{"compound": "Pt3V2Se8", "space_group": "No. 55", "method": "hybrid DFT (HSE06)", "computed E_g (direct) [eV]": 0.85, "computed band gap in the presence of spin-orbit coupling [eV]": 0.81, "computed lowest direct energy gap with spin–orbit effects [eV]": 0.84}
{"compound": "InTaTeO5(TeO3)", "space_group": "No. 29", "method": "hybrid DFT (HSE06)", "computed E_g (direct) [eV]": 3.89, "computed band gap in the presence of spin-orbit coupling [eV]": 3.86, "computed lowest direct energy gap with spin–orbit effects [eV]": 3.86}
{"compound": "AgScF4", "space_group": "No. 65", "method": "hybrid DFT (HSE06)", "computed E_g (direct) [eV]": 4.80, "computed band gap in the presence of spin-orbit coupling [eV]": 4.51}
{"compound": "CH3KO4S", "space_group": "No. 14", "method": "hybrid DFT (HSE06)", "computed E_g (direct) [eV]": 7.76, "computed band gap in the presence of spin-orbit coupling [eV]": 7.69}